{"compound": "TiMnIrGe (titanium manganese iridium germanide)", "space_group": "F4̄3m", "method": "r2SCAN", "conduction-band effective mass [mₑ]": 0.55}